crystal  space group  theory  average volume per atom [Å³/atom]
Ca2Fe2As2N  C2/m  r²SCAN  18